Compound & Symmetry & Functional & Remark & V/N [Å³ per atom] \\
\hline
Mg$_5$CaSe$_6$ & C2/m, #12 & PET-MAD-S 1.6 (machine-learned potential) & - & 21 \\
KHI$_2$ & C2/c, #15 & MACE-MPA-0 (machine-learned potential) & doubtful: it relaxed to a cell whose proportions differ from the given one's by over 8% & 42 \\
Au$_4$BP & P4/mmm, #123 & mBEEF & - & 16 \\
Nb$_2$TaCN$_2$ & Amm2, #38 & AM05 & - & 11 \\